First-principles data

[DFT (PBEsol)] monoclinic V2CaO6 (No. 12), O-site Ge (Ge_O) (site 3 of 3), 1 out of 18: substitutional energy = 5.49 eV
[DFT-LDA] tetragonal NiRhCaSi2 (No. 119): calculated VBM–CBM gap = 0.00 eV
[HSE06 hybrid DFT] monoclinic Bi3Sb3Te8 (No. 12): density of states N(E) averaged over approximately E_F ± 0.4 eV = 0.338 states/eV per atom, E_mix (ref. Bi3Te4 and Sb3Te4, both Cmmm) = -4.142 meV/atom
[PBEsol+SOC] YbCr2Si2 (I4/mmm), Ca substituting for Yb, 1 in 5 (remark: 4f moments left out): density of states N(E) averaged over approximately E_F ± 0.4 eV = 0.865 states/eV per atom, total spin magnetic moment of the cell = 1.887 Bohr magnetons, largest single-site spin moment (m_max) = 0.205 Bohr magnetons, magnitude of the largest atomic orbital magnetic moment = 0.002 Bohr magnetons